compound & system & functional & remark & C-H distance in the transition state (breaking bond) [Å] & magnitude of the transition state's imaginary frequency (rigid slab) [cm-1] & net Bader charge on the adsorbate in the transition state [e] & zero-point correction to the forward barrier [eV] \\
\hline
HCHO* → HCO* + H* on Ir(111) precovered with 7.8 CO/nm² & cell cross-section 1.03 nm^2 & rev-vdW-DF2 & the layer rearranges into a higher form than its reference, and a lower one may exist; the saddle is mainly another motion than the bond's breaking & 1.17 & 154 & -0.39 & -0.06 \\
dissociation of adsorbed CH₃CH₂I to adsorbed CH₃CHI and H on Ru(0001) with 2.5 preadsorbed acetylacetonate ligands per nm² & 1.59 nm² cell, acac: acetylacetonate & rev-vdW-DF2 & the barrier may be too high, as the path starts above the reactants' lowest state & 1.44 & 760 & -0.08 & -0.14 \\
CH₃CC* dissociating to CH₂CC* + H* on Al/Cu-terminated η2-CuAl(001) (b < c < a) & - & rev-vdW-DF2 & - & 1.68 & 1022 & -2.45 & -0.15 \\
CH₃CH(CH₃)OH* → CH₃C(CH₃)OH* + H* on EtCp-precovered Rh(111) (1.9 EtCp/nm²) & cell cross-section 1.57 nm^2 & rev-vdW-DF2 & - & 1.57 & 888 & -0.05 & -0.19 \\
CH₃C(CH)NH₂* → CH₃C(C)NH₂* + H* on Co/Si-terminated CoSi₂(110) & - & rev-vdW-DF2 & - & 1.72 & 733 & -0.82 & -0.20 \\